H2N–Si–O–Si(O)(O)–CH3 surface dimer under +1.5% strain by DFT-PBE -> strain and steric energy 0.39 eV per dimer, ionization energy (IE) 3.85 eV
NC–Si–O–Si–F surface dimer under +1.5% strain by DFT-PBE -> strain and steric energy 0.27 eV per dimer